Computed values

compound & symmetry & case & method & remark & result \\
\hline
Fe2Pt3 & R-3m & -1.5% biaxial strain in the (0001) plane & SevenNet-0 (machine-learned potential) & - & energy relative to the unstrained structure 14.91 meV/atom; average in-plane normal stress (+ tensile, − compressive) -12.10 GPa \\
Mg3Sb2 & P-3m1, #164 & -0.75% biaxial strain parallel to (0001) & MACE-MPA-0+D3(BJ) (machine-learned potential) & - & energy relative to the unstrained structure 0.789 meV/atom; average in-plane normal stress (+ tensile, − compressive) -0.674 GPa \\
O3-NaScO2 & R-3m & +1.5% biaxial strain in the (0001) plane & PBE & - & energy relative to the unstrained structure 4.931 meV/atom; average in-plane normal stress (+ tensile, − compressive) 4.468 GPa \\
HfMoP2 & Imm2 & -0.8% uniaxial strain along [001] & SevenNet-0 (machine-learned potential) & doubtful: it relaxed to a cell whose proportions differ from the given one's by over 8% & energy relative to the unstrained structure 0.421 meV/atom; applied uniaxial stress (σ > 0 for tension) -1.009 GPa \\
Sn2CdPbS4 & C2/m, #12 & -0.75% biaxial strain parallel to (100) & PBEsol & - & energy relative to the unstrained structure 0.706 meV/atom; average in-plane normal stress (+ tensile, − compressive) -0.582 GPa \\
ZnMgO2 & Cm, #8 & under uniaxial strain of +3% in the [001] direction & r2SCAN & doubtful: it includes the strain energy of another functional's geometry & energy relative to the unstrained structure 7.766 meV/atom \\
MgCd2SeTe2 & P3m1, #156 & +1% biaxial strain parallel to (0001) & PBE & - & energy relative to the unstrained structure 1.198 meV/atom; average in-plane normal stress (+ tensile, − compressive) 0.657 GPa \\
Al4CaSrSi4 & P2/m, #10 & -3% biaxial strain parallel to (001) & RPBE & - & energy relative to the unstrained structure 20.28 meV/atom; average in-plane normal stress (+ tensile, − compressive) -5.136 GPa \\
rhombohedral Bi & R-3m, #166 & shear strain of +4.5% between the [1-100] and [0001] directions & PET-MAD-S 1.6 (machine-learned potential) & doubtful: it relaxed to a cell whose proportions differ from the given one's by over 8% & energy relative to the unstrained structure 2.051 meV/atom; τ 0.393 GPa \\
Re3Te2Se2Br & - & free-standing 2D crystal, under an in-plane biaxial strain of +1.5% & SevenNet-0+D3(BJ) (machine-learned potential) & - & energy relative to the unstrained structure 2.466 meV/atom; average in-plane stress (tensile positive) 0.903 N/m \\
SnGeO4 & Cmmm & +1.5% uniaxial strain along [010] & PBE & - & energy relative to the unstrained structure 2.464 meV/atom; applied uniaxial stress (σ > 0 for tension) 5.050 GPa \\
In4AsN3 & P-43m, #215 & under uniaxial strain of +1.5% in the [111] direction & SCAN & - & energy relative to the unstrained structure 1.122 meV/atom; applied uniaxial stress (σ > 0 for tension) 1.790 GPa \\